First-principles data

Cd6 S2 Se3 Te1 in P3m1, neutral vacant Cd site (Vac_Cd) (site 6 of 6), vs. pure elements, 48 atoms/cell; DFT (LDA) (remark: doubtful: it includes the strain energy of another functional's geometry); E_f: 3.18 eV
Ba3Al2Sn2 in Immm; DFT-PBEsol; DOS within ~0.2 eV of EF: 0.395 states/eV per atom